Q: What does CCSD(T)//ωB97X-D3(BJ) give for gaseous AsCl2(NCO) (name: dichloro(isocyanato)arsine) (remark: not checked against measurements)?
A: The vertical ionisation energy (VIE) is 11.03 eV, the IE_ad is 10.23 eV, the VEA is 0.06 eV, the AEA is 1.82 eV and the anion vertical detachment energy is 3.80 eV.